Q: What does r2SCAN+U give for ZrTi₂O₆ in Pnma?
A: The formation energy is -3.48 eV/atom.